Calculated properties

Calculations on a neutral Cs-site vacancy (next to 4 Bi and 7 Cs) in ordered Cs2.5K0.5Bi [P-6m2, #187] (32-atom cell, chemical potentials of the pure elements) with DFT-LDA (remark: doubtful: it includes the strain energy of another functional's geometry) yield a formation energy of 1.39 eV.
With GGA-PBEsol, we obtain for a neutral In-site vacancy in ZrCoZnIn intermetallic [F-43m, #216] (32-atom cell, chemical potentials of the pure elements) a formation energy of 1.03 eV.
With GGA-PBEsol, we obtain for neutral interstitial C in TaNi intermetallic [P4/mmm, #123] (Ni-rich limit, 32-atom supercell) a formation energy of 0.28 eV.
Calculations on a neutral H interstitial in Ga4P3As [Cc] (32-atom cell, from the pure elements) with r2SCAN+D3(BJ) yield a formation energy of 2.15 eV.
Calculations on a neutral Pt-on-W antisite in WPt5 [R32] (24-atom cell, Pt-rich) with PET-OMat-S (machine-learned potential) yield a formation energy of -0.34 eV.
Calculations on neutral antisite Ru on the Mg sublattice in MgVRuCo intermetallic [F-43m, #216] (32-atom cell, chemical potentials of the pure elements) with PET-OMat-S (machine-learned potential) yield a formation energy of 1.07 eV.
Calculations on a neutral Co vacancy (site 2 of 5) in Co7Ge [Pmm2] (32-atom cell, Ge-rich) with r2SCAN meta-GGA yield a formation energy of 1.27 eV.
With HSE06 hybrid DFT, we obtain for a neutral C interstitial in Si2C [P2/m] (24-atom cell, Si-rich) (remark: doubtful: it includes the strain energy of another functional's geometry) a formation energy of 1.58 eV.